Computed values

Q: What does HSE give for the complex formed by substitutional Au and substitutional S in diamond cubic silicon in Fd-3m (charge +1, spin 1, about C3v symmetry, nucleus: Si with 4 Si at 2.34 to 2.36 Å, 3.85 Å from the atom with the most spin, mean of 6 alike) (remark: the ground state is unsure; the isotropic part lacks core polarization)?
A: The ²⁹Si isotropic hyperfine coupling constant is -7.96 MHz and the anisotropic part b of the silicon-29 hyperfine interaction (where A∥ = a + 2b) is -2.18 MHz.

Task: estimate the PBEsol on rescaled r2SCAN geometries result for the V_Mo–C complex in cubic Mo3Si (trimolybdenum silicide) in Pm-3n (C coordination: 1 Si + 5 Mo, vacancy E_f included, C ref.: CH4 with H2 evolved, Mo ref.: pure element) (remark: not checked against measurements).
Answer: solution energy without ZPE correction 4.79 eV and ZPE-corrected solution energy (ZPE from r2SCAN) 4.20 eV